Formula, Symmetry, System, Method, Remark, Result
AlN, -, "complex formed by aluminum-site calcium and aluminum-site magnesium (Ca_Al–Mg_Al), charge 0, spin 1, about Cs symmetry, nucleus: Al with 4 N at 1.83 to 1.92 Å, 1.92 Å from the atom with the most spin, mean of 2 alike", r2SCAN on HSE06 geometries, the ground state is unsure, ²⁷Al quadrupolar coupling constant 7.02 MHz; local spin population from Voronoi analysis -0.006 electrons
alpha-Al2O3, R-3c, "complex formed by aluminum-site carbon and aluminum-site zinc (C_Al–Zn_Al), charge +2, spin 1, about C1 symmetry, nucleus: Al with 6 O at 1.79 to 2.00 Å, 3.32 Å from the atom with the most spin", HSE06, -, ²⁷Al quadrupolar coupling constant -4.30 MHz; quadrupolar asymmetry parameter η_Q 0.44; local spin population from Voronoi analysis -0.009 electrons; atomic s spin population ρ_s (PAW sphere) -0.003 electrons; p-orbital spin population in the atom's PAW sphere -0.005 electrons; integrated d spin density inside the atomic PAW sphere -0.001 electrons